Calculated properties

optB88-vdW gives a 2D sheet of PdPtSTe in R3m, no. 160 (2 layers) an energy of cleavage of 0.68 J m⁻². DFT-PBEsol predicts that a neutral gallium vacancy (site 2 of 5) in Ga5AlN6 in Cm, no. 8 (36-atom cell) (remark: doubtful) has a net spin magnetisation per cell of 2.999 Bohr magnetons. DFT (r2SCAN) predicts that GaAl2Sb2As (100) in Imm2, no. 44 (6.4 Å film) has an electron affinity χ of 4.81 eV. hybrid DFT (HSE06) gives GeSi2 (100) in C2/m, no. 12 (17.5 Å film, hydrogen-capped) an E_vac − E_VBM of 4.93 eV. PBE0@PBE predicts that a neutral oxygen vacancy (site 3 of 5) in BiSbAs2O10 in P-1, no. 2 (28-atom cell) has a theoretical widest band gap in the vicinity of the Fermi level of 2.666 eV and a theoretical E_LUMO − E_HOMO of 2.666 eV. DFT-PBEsol gives Zr6CoAl2 in P-62m, no. 189 a lattice parameter a of 7.858 Å, a lattice parameter c of 3.285 Å, a volumetric mass density of 6.240 g/cc, a mean nearest-neighbour distance of 2.752 Å and an Al–neighbour distance averaged over the 11 closest atoms of 3.001 Å. When it is measured, a = 7.93, c = 3.31 Å (β1-K2UF6 type, X-ray powder diffraction) and the density is 6.08 g/cm³ (β1-K2UF6 type, X-ray density, X-ray powder diffraction). PBE+rVV10L gives a thin (100)-oriented layer of ordered Sn0.5Si0.5 (about 11 Å thick, with In for the outermost Si) a theoretical Eg of 0.00 eV. DFT-PBEsol predicts that HfMoN2 (11-20) in P-6m2, no. 187 (5.9 Å film) has an electronic density of states near the Fermi level (within about 0.2 eV) of 0.649 states/eV per atom.